Simulation summary

- In-Ga-O in the amorphous phase (In:Ga at. ratio 1:5), O atom (bonded to 2 In and 1 Ga; 2.59 Å from the defect) at an O vacancy with one H 3.0 Å away (charge -1; as H on metal; the missing O was bonded to 3 Ga; the metals nearest to the vacant site are Ga at 1.4 Å, Ga at 1.7 Å, Ga at 2.2 Å, Ga at 3.5 Å and Ga at 3.5 Å): HSE06 on r²SCAN geometries (remark: such values missed their lab check; a learned potential made the glass; metals trap two of the electrons, and in HSE06 such forms are almost never as stable as charge +1; includes a lasting rearrangement of the glass) oxygen-17 quadrupolar coupling C_Q 6.27 MHz
- clean Ge(001)-2×1, neutral S atom on Ge's site, 1.28 nm² cell: rev-vdW-DF2//r²SCAN+rVV10 (remark: r2SCAN+rVV10 missed its lab check; includes a rearrangement of the surface; may include the trapping of the dopant's carrier) segregation energy from the ninth to the fourth atomic layer (under a dimer row), negative if favourable -1.06 eV